α-cristobalite SiO2(101) with 4.9 Q³ silanols/nm², surface O atom (bonded to Si, and to Si of the adsorbate; 0.1 Å above the adsorbate-free surface's top heavy atom) beside the adsorbed product of the step O-SiH2(NEt2)* → O-SiH2(NHEt)* + CH2=CH2 (earlier: SiH2(NEt2)2 binds at O-H and loses NEt2 as HNEt2), surface coverage 0.61 nm⁻² by r²SCAN+rVV10 (remark: the product may have lower forms) -> O-Si bond distance 1.60 Å, O–Si bond length to the adsorbate 1.62 Å